* a-InGaZnO$_4$, O atom (bonded to 2 In and 1 Ga; to 2 In, 1 Ga and 1 Zn without the defect; 1.80 Å from the defect) at interstitial H (charge +1; as a hydroxyl; nearest metals Zn at 2.5 Å, In at 2.6 Å, Ga at 3.0 Å, In at 3.0 Å and In at 3.2 Å): r2SCAN (remark: not checked against measurements; a learned potential made the glass; includes a lasting rearrangement of the glass; without the cell's charged background, about 0.2 eV higher per unit of positive charge; with the core hole its sign may differ) initial-state O 1s binding-energy shift (relative to its element's mean in the defect-free film) -0.50 eV, initial-state O 1s binding-energy shift (relative to the same atom without the defect) -0.37 eV